Simulation summary

r²SCAN gives a neutral S vacancy (site 1 of 3) in Zn6S3SeTe2 (Cm) (24-atom cell) a mean outward shift of the defect site's first shell of neighbours of -0.045 Å and a largest shift of a host atom of 0.691 Å.
r²SCAN predicts that the (11-20) surface of YNi4GaAl2 (R-3m) (10.0 Å film) has a surface energy of 1.71 J/m2.
r²SCAN gives cubic BAs (F-43m) a lattice constant a of 4.787 Å. In the lab, it shows a = 4.78 Å (zincblende, 298 K).
r2SCAN+D3(BJ)-ATM+SOC predicts that orthorhombic CsHg2InSe4(100) (I222) (13.7 Å film) (remark: doubtful: it includes the strain energy of another functional's geometry) has a surface energy of 0.39 J/m2.
HSE gives orthorhombic Fe5Si (Cmmm) a net moment of 2.19 μB/atom.
SCAN+rVV10 predicts that a neutral barium-site vacancy (site 2 of 2) in trigonal Ba3HfO9Ti2 (P-3m1) (30-atom cell, from the pure elements) (remark: doubtful: it includes the strain energy of another functional's geometry) has a defect formation energy of 10.00 eV.
GGA-PBEsol predicts that tetragonal ordered HgSe0.2Te0.8(100) (I-4) (10.2 Å film) has an ionization energy of 5.25 eV.
r²SCAN gives monoclinic Ge2Sc2Te5 (Cm) a hole mass (harmonic mean over directions) of 0.201 m_e.
GGA-PBEsol gives Zr3RhGa5 (P31m) a density of states within about 0.4 eV of the Fermi level of 0.413 states/eV per atom.
r²SCAN predicts that bismuth at the tellurium position (next to 2 Ac, 3 Na and 1 Sb) in monoclinic AcNa2SbTe4 (P2/m) (1 in 16) has a substitution energy of 2.31 eV.
r²SCAN gives orthorhombic PdPt3W2(110) (Pmm2) (6.8 Å film) a work function of 5.22 eV.
BLYP+SOC gives tetragonal Fe2MoV(110) (P4/mmm) (3.9 Å film) (remark: doubtful) a work function of 3.81 eV.
PET-OMat-S (machine-learned potential) gives Al2GeS (I-42d) an energy of formation of -0.41 eV/atom.
HISS predicts that orthorhombic GaHf3N(110) (Cmcm) (9.5 Å film) has a calculated band gap of 0.00 eV.
r²SCAN predicts that orthorhombic PtSr2Zn(010) (Amm2) (6.7 Å film) has a mean distance to the nearest neighbour of 2.819 Å, a distance between the film's outermost nuclei of 4.913 Å and a shortest distance between two atoms of 2.525 Å.
GGA-PBEsol predicts that a neutral tin-on-mercury antisite defect in orthorhombic EuHgS4Sn (Ama2) (28-atom cell) has a density of states within about 0.4 eV of the Fermi level of 1.327 states/eV per atom, a spin polarisation near the Fermi level of 90.26 %, a net spin moment of the cell of 27.58 μB and a largest spin moment on one atom of 6.740 μB.
BLYP predicts that trigonal BiO6Ru2(11-20) (P-31m) (10.4 Å film) (remark: doubtful: it includes the strain energy of another functional's geometry) has a surface energy of 0.92 J/m2.
HSE gives rhombohedral BaGdO3(10-10) (R-3c) (7.1 Å film) an ionization energy of 5.29 eV.
GGA-PBEsol predicts that tetragonal RuTa5(110) (P4/mmm) (6.8 Å film) has a density of states within about 0.2 eV of the Fermi level of 1.267 states/eV per atom.
GGA-PBEsol predicts that a neutral tellurium-site vacancy (next to 6 Te) in monoclinic SbTe5 (P2/m) (48-atom cell, Sb-rich) has a defect formation energy of 0.94 eV.
HSE predicts that Ir4CuGa3 (I4/mmm) has a density of states within about 0.2 eV of the Fermi level of 0.210 states/eV per atom.
GGA-PBEsol predicts that trigonal F6LiRbRu (P312) has a volume of 16.4 Å³/atom.
GGA-PBEsol gives orthorhombic Co5FeGa6(001) (Immm) (18.1 Å film) a density of states within about 0.2 eV of the Fermi level of 0.638 states/eV per atom.
DFT-LDA predicts that tetragonal AgLaOSe (P4/nmm) has a hole mass (harmonic mean over directions) of 0.440 m_e, a shear modulus (Hill average) of 41.14 GPa, a Young's modulus (Hill average) of 106.3 GPa, an elastic constant C11 of 166.6 GPa and an elastic constant C12 of 63.03 GPa.